DFT results

Crystal, Symmetry, Method, Lowest optical phonon at the zone centre (negative if imaginary) [cm⁻¹]
ScZr2N3, P-3m1, DFT-PBEsol, 150.6
In2Ga3N3As2, "Cm, No. 8", DFT-PBEsol, 51.03
Sn4GeSSe9, "Cm, No. 8", PET-MAD-S 1.6+D3(BJ) (machine-learned potential), 41.17
La2AuGe, P4/mmm, MACE-MPA-0 (machine-learned potential), 49.20
MgCu2SiSe4, I-42m, DFT-PBEsol, 52.87
Ti3Ta2C4, "C2/m, No. 12", DFT-PBEsol, 134.4
CaLa2Zn, "Immm, No. 71", DFT-PBEsol, 34.94
WMn2Si, Fm-3m, PET-OMat-S (machine-learned potential), 178.9
YInV2O8, "I-4m2, No. 119", PET-MAD-S 1.6 (machine-learned potential), 70.21
ScCuIn, "P-62m, No. 189", MACE-MPA-0 (machine-learned potential), 77.44
CsRbHCl, R3m, DFT-PBEsol, 50.35
AsSBr, "P2_1/m, No. 11", rVV10, 30.50
VNiGe, "P2_1/m, No. 11", PET-OMat-S (machine-learned potential), 88.25
Y4Zn3Sn, "R-3m, No. 166", DFT-PBEsol, 76.44
HfZrGe2, "Pmc2_1, No. 26", DFT-PBEsol, 93.00
CsH2I, "Pmmn, No. 59", PET-OMat-S (machine-learned potential), -127.0
Ti3MoRh, "Cmcm, No. 63", DFT-PBEsol, 112.3
Sr6S5Se, C2/m, PET-OMat-S (machine-learned potential), 92.13
VGeSb, "P4/nmm, No. 129", PET-OMat-S (machine-learned potential), 102.5
CuGaAl, P4/nmm, PET-OMat-S (machine-learned potential), 104.0
LaPt2PdSi2, "P-3m1, No. 164", PET-OMAD-S (machine-learned potential), 85.61
CoNi3, "Imm2, No. 44", PET-OMat-S (machine-learned potential), 142.9
BaNiCu2, "R3m, No. 160", SevenNet-0 (machine-learned potential), 53.77
RaBe2P2, "I4/mmm, No. 139", DFT-PBEsol, 103.1